{"formula": "trigonal CdSe3Zn2", "sg": "P3m1, No. 156", "xc": "GGA-PBE", "conduction-band effective mass [m_0]": 0.08}
{"formula": "Pb2TiFeO6", "sg": "P4/mmm", "xc": "GGA-PBEsol", "magnetic moment per atom [μ_B/atom]": 0.34}